First-principles data

Calculations on AlPt<sub>3</sub>Y<sub>2</sub> in P6<sub>3</sub>/mmc, No. 194 with PET-OMAD-S (machine-learned potential) yield an elastic stiffness c44 of 40.10 GPa and a ν<sub>H</sub> of 0.311.

With DFT-PBEsol, we obtain for a molybdenum-for-tantalum substitution (Mo_Ta) in tetragonal CaTaNO₂ in No. 140 (1-in-8 replacement) (remark: doubtful: the cell isn't fully relaxed) a cell spin magnetic moment of 0.492 μB and a highest spin moment of any atom of 0.281 μB.

With rMS-RPBEl, we obtain for LaGaAl2O6 in P-1 an effective mass of electrons of 0.45 mₑ.

Calculations on the (010) facet of CdHgSe<sub>3</sub>Zn in Cm, No. 8 (6.3 Å film) with PET-OMat-S (machine-learned potential) yield a surface energy σ of 0.24 J/m^2.

Calculations on a 2D sheet of magnesium molybdate in C2/c, No. 15 (1 layer) with DFT (LDA) yield an ionization energy of 8.11 eV.

With DFT-HSE06, we obtain for Sn substituting for Fe in Rb3FeO3 in C2/m (1 in 6) a ΔE<sub>sub</sub> of 1.52 eV.

With DFT-r2SCAN, we obtain for a neutral lanthanum vacancy (next to 2 Au and 5 Pt) in AuLa<sub>4</sub>Pt<sub>3</sub> in Pmm2, No. 25 (32-atom cell) a density of electronic states g(E) within roughly 0.4 eV on either side of the Fermi level of 0.735 states/eV per atom.

Calculations on the (110) facet of CdMgSSe in Pmn2<sub>1</sub>, No. 31 (10.8 Å film) with sX-LDA yield a calculated min. direct gap of 2.573 eV.